| Compound | Space group | Functional | Remark | Mixing enthalpy with respect to Pm-3m KZnF3 and Pm-3m KMgF3 [meV atom⁻¹] |
|---|---|---|---|---|
| K2MgZnF6 | Fm-3m, No. 225 | HSE06 | doubtful: it includes the strain energy of another functional's geometry | 0.387 |